- LaFAt2 (R3m), sheet, 2 layers: HSE06+D3 computed band-gap energy 3.13 eV
- MgCuAs(11-20) (P3m1), d_slab = 8.2 Å: HSE (remark: doubtful: it includes the strain energy of another functional's geometry) surface formation energy 0.59 J/m2
- A15 Mo₃Al, Si-on-Al substitution (Si_Al), on 1 of 8 sublattice sites: DFT-LDA (remark: doubtful: it includes the strain energy of another functional's geometry) ΔE_sub -0.28 eV
- Ag₂MoBr₆, neutral Ag vacancy defect (Vac_Ag) in a sheet, periodic cell with 36 atoms: HSE03 net magnetic moment of the simulation cell (spin only) 7 μ_B, largest atomic spin magnetic moment 1.856 μ_B
- Ba₂ZnO₃ (C2/c): HISS computed max. energy gap near E_F 5.278 eV, computed E_LUMO − E_HOMO 5.278 eV
- TaCrMo₄ (P2/m): HSE DOS within ~0.4 eV of E_F 0.429 states/eV per atom
- Hf5Zn (Cmmm), Zr substituting for Hf (site 1 of 3), 1 in 30: GGA-PBEsol ΔE_sub -0.12 eV
- AgRhF5 (C2/c), neutral F vacancy (site 1 of 3), 28-atom cell, from the pure elements: SevenNet-0 (machine-learned potential) defect formation energy 2.96 eV
- LaTl₂BiSe₄ (P2/m), neutral Se-on-Bi antisite defect (Se_Bi), periodic cell with 32 atoms: HSE computed E_LUMO − E_HOMO 0.000 eV
- AgSbS₂(100) (Pnma), d_slab = 15.4 Å: HSE ⟨d_NN⟩ 2.496 angstrom, film thickness (nucleus to nucleus) 13.96 angstrom, minimum distance between any two atoms 2.401 angstrom
- Ga₅P₄Sb (Cm), neutral Ga self-interstitial (Gaᵢ), periodic cell with 30 atoms: HSE computed max. energy gap near E_F 1.353 eV, computed E_LUMO − E_HOMO 0.000 eV
- TiCu₉ (C2/m): r²SCAN formation energy from the elements -0.02 eV per atom